Q: What does r²SCAN give for Rb₃La₃S₃Te₂Se [No. 8]?
A: The D_calc is 4.396 g/cc, the mean distance to the closest neighbouring atom is 3.110 Å, the unit cell dimension a is 7.748 Å, the b-axis lattice constant is 13.42 Å, the c-axis length is 8.426 Å and the conventional unit cell angle β is 107.9 degrees.

Task: estimate the r²SCAN result for Mo₂IrNiCu₂Al₂ [No. 115].
Answer: D_calc 9.625 g/cc, mean distance to the closest neighbouring atom 2.583 Å, unit cell dimension a 4.057 Å, c-axis length 6.540 Å and ⟨dNN⟩ (Mo site, 14-fold coordination) 2.776 Å

Task: estimate the r²SCAN result for Nb₂GaC (niobium gallium carbide) [No. 160].
Answer: D_calc 7.706 g/cc, mean distance to the closest neighbouring atom 2.343 Å, unit cell dimension a 3.115 Å, c-axis length 20.58 Å and ⟨dNN⟩ (Nb site, 3-fold coordination) 2.184 Å
As measured, Nb2GaC (P63/mmc) has a density of 7.73 g/cm³ (theoretical density from lattice parameters).

Q: What does r²SCAN give for chalcopyrite Ga₂PAs [No. 122]?
A: The D_calc is 4.748 g/cc, the mean distance to the closest neighbouring atom is 2.387 Å, the unit cell dimension a is 5.559 Å, the c-axis length is 11.11 Å and the ⟨dNN⟩ (Ga site, 4-fold coordination) is 2.407 Å.

Task: estimate the r²SCAN result for L12 ZrPt₃ [No. 221] ((001)-plane biaxial strain: +0.75%).
Answer: D_calc 17.14 g/cc, mean distance to the closest neighbouring atom 2.844 Å, smallest first-neighbour distance of platinum 2.844 Å, longest Pt bond length in the first coordination shell 2.865 Å and perpendicular strain ε⊥ along the (001) normal -0.752 %

Q: What does r²SCAN give for AgB [R-3m]?
A: The D_calc is 7.984 g/cc, the mean distance to the closest neighbouring atom is 2.198 Å, the unit cell dimension a is 2.994 Å, the c-axis length is 19.08 Å and the ⟨dNN⟩ (Ag site, 6-fold coordination) is 2.669 Å.

Task: estimate the r²SCAN result for ScCoNi₂B₂ [No. 66].
Answer: D_calc 6.594 g/cc, mean distance to the closest neighbouring atom 2.174 Å, unit cell dimension a 4.834 Å, b-axis lattice constant 8.329 Å, c-axis length 6.077 Å and average bond length from Co to its 4 closest atoms 2.054 Å

Task: estimate the r²SCAN result for Ca2RuZnO6 [I4/m].
Answer: D_calc 4.997 g/cc, mean distance to the closest neighbouring atom 2.021 Å, unit cell dimension a 5.331 Å, c-axis length 8.011 Å and ⟨dNN⟩ (Ca site, 12-fold coordination) 2.742 Å